Computed values

[HSE06] wurtzite InN (P63mc), (11-20) surface, 7.1 Å film: E_vac − E_VBM = 5.91 eV